Calculated properties

Within PBE0-D3(BJ) on r2SCAN+rVV10 geometries, the reaction Si-O + HF → Si-F + H-O of one molecule with one Si-O bond in boron-doped amorphous silica (4 B per 15 Si, Si30B8O72 supercell) (at one 1.63 Å bond picked for a low product, with the attacked Si bonded to 4 O, and the leaving O to 1 B and 1 Si at an angle of 137° to the bond) (remark: the glass is a bond-switching model) is found to have a calculated band gap at Γ of the host cell before the molecule is added of 8.28 eV, a calculated Eg(Γ) of the cell in the reactant complex of 8.23 eV, a calculated electronic gap of the cell at k = 0 in the transition state (TS) of 8.27 eV and a calculated supercell band gap at Γ in the product state of 8.36 eV.
Within PBE0-D3(BJ) on r2SCAN+rVV10 geometries, the reaction Ge-O + H2 → Ge-H + H-O of one molecule with one Ge-O bond in GeO2 glass (at one 1.76 Å bond picked as typical, with the attacked Ge bonded to 4 O, and the leaving O to 2 Ge at an angle of 126° to the bond) (remark: a learned potential made the glass) is found to have a calculated band gap at Γ of the host cell before the molecule is added of 6.01 eV and a calculated Eg(Γ) of the cell in the reactant complex of 6.04 eV.
The reaction Al-N + H2 → Al-H + H-N of one molecule with one Al-N bond in amorphous AlN (at one 1.97 Å bond picked as typical, with the attacked Al bonded to 4 N, and the leaving N to 4 Al at angles of 89°, 107° and 112° to the bond) was studied in PBE0-D3(BJ) on r2SCAN+rVV10 geometries (remark: a learned potential made the glass; leaves out any barrier to the bond's final parting), where its calculated electronic gap of the cell at k = 0 in the transition state (TS) equals 4.22 eV.
The reaction Si-O + H2O → Si-OH + H-O of one molecule with one Si-O bond in amorphous SiO_x (x = 1.75) in a supercell of composition Si40O70 (at one 1.63 Å bond picked as typical, with the attacked Si bonded to 4 O, and the leaving O to 2 Si at an angle of 139° to the bond) was studied in PBE0-D3(BJ) on r2SCAN+rVV10 geometries (remark: the glass is a bond-switching model; the highest of 2 saddles; a higher saddle may lie on the way), where its calculated electronic gap of the cell at k = 0 in the transition state (TS) equals 6.55 eV.
The reaction Nb-O + H2O → Nb-OH + H-O of one molecule with one Nb-O bond in Nb2O5 glass (at one 1.88 Å bond picked for a low transition state, with the attacked Nb bonded to 5 O, and the leaving O to 2 Nb at an angle of 99° to the bond) was studied in PBE0-D3(BJ) on r2SCAN+rVV10 geometries (remark: a learned potential made the glass), where its calculated band gap at Γ of the host cell before the molecule is added equals 4.87 eV.
The reaction Si-H + NH3 → Si-NH2 + H2 of one molecule with one Si-H bond in non-crystalline SiC hydrogenated to 42 at.% H (cell formula Si40C44H60) (at one 1.48 Å bond picked as typical, with the attacked Si bonded to 1 H, 1 C and 2 Si, and the leaving H to 1 Si) was studied in PBE0-D3(BJ) on r2SCAN+rVV10 geometries (remark: the glass is a bond-switching model; a higher saddle may lie on the way), where its calculated electronic gap of the cell at k = 0 in the transition state (TS) equals 4.02 eV.
Within PBE0-D3(BJ) on r2SCAN+rVV10 geometries, the reaction B-O + H2 → B-H + H-O of one molecule with one B-O bond in borophosphosilicate glass (BPSG) with 3 B and 2 P atoms per 14 Si atoms (Si28B6P4O75 cell) (at one 1.35 Å bond picked as typical, with the attacked B bonded to 3 O, and the leaving O to 1 B and 1 Si at an angle of 149° to the bond) (remark: the glass is a bond-switching model) is found to have a calculated band gap at Γ of the host cell before the molecule is added of 7.73 eV and a calculated Eg(Γ) of the cell in the reactant complex of 7.82 eV.
Within PBE0-D3(BJ) on r2SCAN+rVV10 geometries, the reaction Si-H + HBr → Si-Br + H2 of one molecule with one Si-H bond in hydrogenated amorphous silicon carbonitride (SiCN:H) with 39% H (modelled as Si36N22C28H54) (at one 1.5 Å bond picked for a low transition state, with the attacked Si bonded to 1 H, 1 N and 2 C, and the leaving H to 1 Si) (remark: the glass is a bond-switching model) is found to have a calculated band gap at Γ of the host cell before the molecule is added of 5.46 eV, a calculated Eg(Γ) of the cell in the reactant complex of 5.51 eV and a calculated supercell band gap at Γ in the product state of 5.45 eV.
Within PBE0-D3(BJ) on r2SCAN+rVV10 geometries, the reaction Si-C + H2O → Si-OH + H-C of one molecule with one Si-C bond in amorphous SiBCN with 8 at.% H (Si28B24N54C8H10 model) (at one 1.9 Å bond picked as typical, with the attacked Si bonded to 2 N and 2 C, and the leaving C to 2 B and 2 Si at angles of 95°, 115° and 130° to the bond) (remark: the glass is a bond-switching model; this glass's gap and easiest reactions may be those of defects; the attacked bond doesn't fully break) is found to have a calculated electronic gap of the cell at k = 0 in the transition state (TS) of 4.06 eV and a calculated supercell band gap at Γ in the product state of 4.02 eV.
Within r2SCAN+rVV10, the reaction Si-H + H2 → Si-H + H2 of one molecule with one Si-H bond in amorphous SiN:H network in which H makes up 20% of the atoms (Si44N62H26 cell) (at one 1.49 Å bond picked for a low transition state, with the attacked Si bonded to 1 H and 3 N, and the leaving H to 1 Si) (remark: the glass is a bond-switching model) is found to have a calculated band gap at Γ of the host cell before the molecule is added of 4.42 eV, a calculated Eg(Γ) of the cell in the reactant complex of 4.49 eV, a calculated electronic gap of the cell at k = 0 in the transition state (TS) of 4.37 eV and a calculated supercell band gap at Γ in the product state of 4.42 eV.
Within PBE0-D3(BJ) on r2SCAN+rVV10 geometries, the reaction Si-N + H2 → Si-H + H-N of one molecule with one Si-N bond in amorphous SiOCN with 11 at.% H (Si40O40N18C10H14 model) (at one 1.75 Å bond picked for a low product, with the attacked Si bonded to 2 O and 2 N, and the leaving N to 3 Si at angles of 125° and 126° to the bond) (remark: the glass is a bond-switching model) is found to have a calculated band gap at Γ of the host cell before the molecule is added of 6.04 eV, a calculated Eg(Γ) of the cell in the reactant complex of 6.04 eV, a calculated electronic gap of the cell at k = 0 in the transition state (TS) of 6.05 eV and a calculated supercell band gap at Γ in the product state of 5.95 eV.
The reaction Si-Si + H2O → Si-OH + H-Si of one molecule with one Si-Si bond in amorphous Si52N56H16 (a model of Si-rich SiN:H at 13 at.% H concentration) (at one 2.5 Å bond picked as typical, with the attacked Si bonded to 3 N and 1 Si, and the leaving Si to 3 N and 1 Si at angles of 81°, 109° and 133° to the bond) was studied in PBE0-D3(BJ) on r2SCAN+rVV10 geometries (remark: the glass is a bond-switching model; the attacked bond doesn't fully break), where its calculated electronic gap of the cell at k = 0 in the transition state (TS) equals 4.20 eV and its calculated supercell band gap at Γ in the product state equals 4.13 eV.
The reaction Si-O + HCl → Si-Cl + H-O of one molecule with one Si-O bond in fluorosilicate glass (SiOF) with 7% F (modelled as Si36F8O68) (at one 1.62 Å bond picked as typical, with the attacked Si bonded to 4 O, and the leaving O to 2 Si at an angle of 142° to the bond) was studied in PBE0-D3(BJ) on r2SCAN+rVV10 geometries (remark: the glass is a bond-switching model; the highest of 2 saddles), where its calculated electronic gap of the cell at k = 0 in the transition state (TS) equals 7.25 eV.
Within PBE0-D3(BJ) on r2SCAN+rVV10 geometries, the reaction Si-O + HF → Si-F + H-O of one molecule with one Si-O bond in reduced-density amorphous SiO2 (at one 1.61 Å bond picked for a low transition state, with the attacked Si bonded to 4 O, and the leaving O to 2 Si at an angle of 125° to the bond) (remark: the glass is a bond-switching model; the highest of 2 saddles) is found to have a calculated electronic gap of the cell at k = 0 in the transition state (TS) of 8.27 eV.
Within PBE0-D3(BJ) on r2SCAN+rVV10 geometries, the reaction Y-O + H2O → Y-OH + H-O of one molecule with one Y-O bond in Y2Si2O7 glass (at one 2.31 Å bond picked as typical, with the attacked Y bonded to 7 O, and the leaving O to 1 Si and 2 Y at angles of 87° and 127° to the bond) (remark: a learned potential made the glass) is found to have a calculated band gap at Γ of the host cell before the molecule is added of 6.63 eV and a calculated Eg(Γ) of the cell in the reactant complex of 6.70 eV.
Within r2SCAN+rVV10, the reaction Si-O + HBr → Si-Br + H-O of one molecule with one Si-O bond in amorphous organosilica (SiCOH) with a quarter of its siloxane linkages replaced by Si-CH2-Si (represented by Si32C16O48H32) (at one 1.62 Å bond picked as typical, with the attacked Si bonded to 4 O, and the leaving O to 2 Si at an angle of 136° to the bond) (remark: the glass is a bond-switching model) is found to have a calculated band gap at Γ of the host cell before the molecule is added of 5.50 eV and a calculated Eg(Γ) of the cell in the reactant complex of 5.57 eV.
The reaction Si-H + H2O → Si-OH + H2 of one molecule with one Si-H bond in non-crystalline SiCN hydrogenated to 21 at.% H (cell formula Si46N32C26H28) (at one 1.49 Å bond picked for a low transition state and for a low product, with the attacked Si bonded to 1 H and 3 N, and the leaving H to 1 Si) was studied in PBE0-D3(BJ) on r2SCAN+rVV10 geometries (remark: the glass is a bond-switching model; this glass's gap and easiest reactions may be those of defects), where its calculated band gap at Γ of the host cell before the molecule is added equals 3.19 eV, its calculated Eg(Γ) of the cell in the reactant complex equals 3.21 eV, its calculated electronic gap of the cell at k = 0 in the transition state (TS) equals 3.15 eV and its calculated supercell band gap at Γ in the product state equals 3.19 eV.
Within PBE0-D3(BJ) on r2SCAN+rVV10 geometries, the reaction Na-O + H2O → Na-OH + H-O of one molecule with one Na-O bond in Na2Si2O5 glass (at one 2.48 Å bond picked for a low transition state, with the attacked Na bonded to 4 O, and the leaving O to 1 Si and 3 Na at angles of 96°, 120° and 121° to the bond) (remark: a learned potential made the glass) is found to have a calculated band gap at Γ of the host cell before the molecule is added of 5.85 eV, a calculated Eg(Γ) of the cell in the reactant complex of 6.12 eV and a calculated supercell band gap at Γ in the product state of 6.05 eV.
The reaction Ta-N + HF → Ta-F + H-N of one molecule with one Ta-N bond in Ta3N5 glass (at one 1.96 Å bond picked for a low transition state, with the attacked Ta bonded to 5 N, and the leaving N to 3 Ta at angles of 98° and 151° to the bond) was studied in PBE0-D3(BJ) on r2SCAN+rVV10 geometries (remark: a learned potential made the glass; the molecule falls apart with no barrier; the attacked bond doesn't fully break), where its calculated supercell band gap at Γ in the product state equals 2.98 eV.
The reaction Si-Si + HF → Si-F + H-Si of one molecule with one Si-Si bond in hydrogenated amorphous silicon, with 10% H (modelled as H12Si108) (at one 2.37 Å bond picked as typical, with the attacked Si bonded to 4 Si, and the leaving Si to 4 Si at angles of 90°, 96° and 116° to the bond) was studied in PBE0-D3(BJ) on r2SCAN+rVV10 geometries (remark: a learned potential made the glass; the highest of 2 saddles), where its calculated electronic gap of the cell at k = 0 in the transition state (TS) equals 2.27 eV.
The reaction Si-N + NH3 → Si-NH2 + H-N of one molecule with one Si-N bond in Si3N4 glass (at one 1.65 Å bond picked for a low transition state and for a low product, with the attacked Si bonded to 4 N, and the leaving N to 3 Si at angles of 118° and 132° to the bond) was studied in PBE0-D3(BJ) on r2SCAN+rVV10 geometries (remark: a learned potential made the glass), where its calculated band gap at Γ of the host cell before the molecule is added equals 4.89 eV and its calculated Eg(Γ) of the cell in the reactant complex equals 5.06 eV.
Within PBE0-D3(BJ) on r2SCAN+rVV10 geometries, the reaction Si-CH3 + H2 → Si-H + CH4 of one molecule with one Si-CH3 bond in porous organosilicate glass (SiCOH) with a CH3:Si ratio of 2:3 (Si27C18O45H54 model) (at one 1.83 Å bond picked for a low product, with the attacked Si bonded to 3 O and 1 C, and the leaving C to 3 H and 1 Si at angles of 110°, 110° and 111° to the bond) (remark: the glass is a bond-switching model) is found to have a calculated band gap at Γ of the host cell before the molecule is added of 7.70 eV, a calculated Eg(Γ) of the cell in the reactant complex of 7.67 eV, a calculated electronic gap of the cell at k = 0 in the transition state (TS) of 6.01 eV and a calculated supercell band gap at Γ in the product state of 7.73 eV.
Within PBE0-D3(BJ) on r2SCAN+rVV10 geometries, the reaction Si-N + NH3 → Si-NH2 + H-N of one molecule with one Si-N bond in amorphous Hf2Si2O5N2 (at one 1.72 Å bond picked as typical, with the attacked Si bonded to 2 O and 2 N, and the leaving N to 3 Si at angles of 109° and 128° to the bond) (remark: a learned potential made the glass) is found to have a calculated band gap at Γ of the host cell before the molecule is added of 4.96 eV and a calculated Eg(Γ) of the cell in the reactant complex of 5.07 eV.
The reaction B-N + HF → B-F + H-N of one molecule with one B-N bond in sp²-bonded amorphous phase of BN (at one 1.42 Å bond picked as typical, with the attacked B bonded to 3 N, and the leaving N to 3 B at angles of 102° and 115° to the bond) was studied in PBE0-D3(BJ) on r2SCAN+rVV10 geometries (remark: the glass is a bond-switching model), where its calculated band gap at Γ of the host cell before the molecule is added equals 4.25 eV.
Within PBE0-D3(BJ) on r2SCAN+rVV10 geometries, the reaction Si-O + NH3 → Si-NH2 + H-O of one molecule with one Si-O bond in amorphous carbon-doped silicon oxide (SiCOH) with a methyl/Si molar ratio of one third (represented by Si30C10O55H30) (at one 1.63 Å bond picked for a low transition state, with the attacked Si bonded to 4 O, and the leaving O to 2 Si at an angle of 126° to the bond) (remark: the glass is a bond-switching model) is found to have a calculated band gap at Γ of the host cell before the molecule is added of 8.08 eV, a calculated Eg(Γ) of the cell in the reactant complex of 6.79 eV, a calculated electronic gap of the cell at k = 0 in the transition state (TS) of 7.40 eV and a calculated supercell band gap at Γ in the product state of 7.80 eV.
The reaction La-O + HF → La-F + H-O of one molecule with one La-O bond in La2O3 glass (at one 2.39 Å bond picked as typical, with the attacked La bonded to 6 O, and the leaving O to 4 La at angles of 91°, 99° and 159° to the bond) was studied in PBE0-D3(BJ) on r2SCAN+rVV10 geometries (remark: a learned potential made the glass; the molecule falls apart with no barrier; the attacked bond doesn't fully break), where its calculated supercell band gap at Γ in the product state equals 5.66 eV.
The reaction Mg-O + H2O → Mg-OH + H-O of one molecule with one Mg-O bond in MgAl2O4 glass (at one 2.27 Å bond picked for a low transition state, with the attacked Mg bonded to 5 O, and the leaving O to 2 Al and 2 Mg at angles of 86°, 89° and 127° to the bond) was studied in PBE0-D3(BJ) on r2SCAN+rVV10 geometries (remark: a learned potential made the glass), where its calculated band gap at Γ of the host cell before the molecule is added equals 6.06 eV, its calculated Eg(Γ) of the cell in the reactant complex equals 6.18 eV, its calculated electronic gap of the cell at k = 0 in the transition state (TS) equals 6.21 eV and its calculated supercell band gap at Γ in the product state equals 6.23 eV.
Within r2SCAN+rVV10, the reaction P-O + H2O → P-OH + H-O of one molecule with one P-O bond in phosphosilicate glass with one P to eight Si (modelled as Si32P4O74) (at one 1.58 Å bond picked for a low transition state and for a low product, with the attacked P bonded to 4 O, and the leaving O to 1 P and 1 Si at an angle of 147° to the bond) (remark: the glass is a bond-switching model) is found to have a calculated band gap at Γ of the host cell before the molecule is added of 5.85 eV, a calculated Eg(Γ) of the cell in the reactant complex of 5.57 eV and a calculated supercell band gap at Γ in the product state of 5.88 eV.
The reaction Ca-O + H2O → Ca-OH + H-O of one molecule with one Ca-O bond in CaMgSi2O6 glass (at one 2.36 Å bond picked as typical, with the attacked Ca bonded to 6 O, and the leaving O to 1 Si, 1 Mg and 1 Ca at angles of 104° and 129° to the bond) was studied in PBE0-D3(BJ) on r2SCAN+rVV10 geometries (remark: a learned potential made the glass), where its calculated band gap at Γ of the host cell before the molecule is added equals 6.39 eV and its calculated Eg(Γ) of the cell in the reactant complex equals 6.49 eV.
The reaction Ga-O + HF → Ga-F + H-O of one molecule with one Ga-O bond in amorphous InGaZnO4 (at one 1.84 Å bond picked for a low transition state, with the attacked Ga bonded to 4 O, and the leaving O to 3 Ga at angles of 114° and 152° to the bond) was studied in PBE0-D3(BJ) on r2SCAN+rVV10 geometries (remark: a learned potential made the glass), where its calculated band gap at Γ of the host cell before the molecule is added equals 3.34 eV.
Within PBE0-D3(BJ) on r2SCAN+rVV10 geometries, the reaction Si-O + HF → Si-F + H-O of one molecule with one Si-O bond in Zn2SiO4 glass (at one 1.65 Å bond picked as typical, with the attacked Si bonded to 4 O, and the leaving O to 1 Si and 2 Zn at angles of 117° and 134° to the bond) (remark: a learned potential made the glass; the highest of 3 saddles) is found to have a calculated electronic gap of the cell at k = 0 in the transition state (TS) of 4.80 eV.
Within PBE0-D3(BJ) on r2SCAN+rVV10 geometries, the reaction Zr-O + H2O → Zr-OH + H-O of one molecule with one Zr-O bond in amorphous ZrSiO4 (at one 2.07 Å bond picked for a low transition state, with the attacked Zr bonded to 5 O, and the leaving O to 3 Zr at angles of 99° and 155° to the bond) (remark: a learned potential made the glass) is found to have a calculated band gap at Γ of the host cell before the molecule is added of 6.17 eV and a calculated Eg(Γ) of the cell in the reactant complex of 6.20 eV.